1. Ba3BAsS7 (Pnma), (010) surface, ending in half a plane of S over half a plane of S and Ba3BAsS3, from the bulk band edges: r²SCAN+rVV10 CBM depth below vacuum 4.2 eV
2. KZn4P3 (R-3m), neutral K vacancy, K-rich: r2SCAN meta-GGA ΔEf 1.8 eV
3. Zn4SeS3 (P-43m, no. 215), Se-on-Zn antisite (SeZn): DD-RSH-CAM trap level Et − Ev (-/2-) 2.67 eV, trap depth Ec − Et (-/2-) 1.08 eV
4. YBiSe3 (P21/m, no. 11), Bi-site Sn (SnBi): DD-RSH-CAM trap level Et − Ev (+/0) 0.95 eV, donor ionization energy (+/0) 1.10 eV, acceptor ionization energy (0/-) 0.98 eV, trap depth Ec − Et (0/-) 1.08 eV
5. CePdGa3(101) surface (Cmcm, no. 63), top layer Ga, then CePdGa: r2SCAN meta-GGA half the trace of the surface stress tensor (tensile positive) 1.7 N/m
6. orthorhombic Mo9Se11, neutral Mo vacancy (VMo), 8g (0.19, 0.38, 0.25), molybdenum-rich growth: r2SCAN meta-GGA unrelaxed E_form 2.42 eV, change in net magnetisation 1.7 μ_B
7. germanium difluoride (GeF2) (P212121, no. 19), (001) facet, top layer F, then Ge, from the bulk band edges: r²SCAN+rVV10 ionisation energy 7.2 eV
8. TiPtSi(100) surface (Pnma, no. 62), top layer Ti, then Pt: r2SCAN meta-GGA half the trace of the surface stress tensor (tensile positive) -1.5 N/m
9. LaPd2Ge2 (I4/mmm, no. 139): r2SCAN meta-GGA cell volume per atom 19 Å³/atom
10. orthorhombic yttrium molybdate(011) surface (Pbcn, no. 60), top layer O (out of 3 O), then O, MoO, O, O, O, 2 O (out of 3 O) and O: r2SCAN meta-GGA occupied surface-state energy referenced to the valence band top 0.86 eV, half the trace of the surface stress tensor (tensile positive) 0.8 N/m
11. Sc2GeSe4 (Fd-3m, no. 227), Se-on-Ge antisite (SeGe), at the allowed chemical potentials that minimize its formation energy: r²SCAN+rVV10 with HSE06 band edges (remark: further charges may be stable) energy of defect formation with the Fermi level at the gap centre 1.27 eV
12. Cr2P5O16(100) surface (P2/c, no. 13), top layer a half-occupied layer of O, then a half-occupied layer of O and O: r2SCAN meta-GGA displacement of surface oxygen atoms away from the middle of the slab -0.03 Å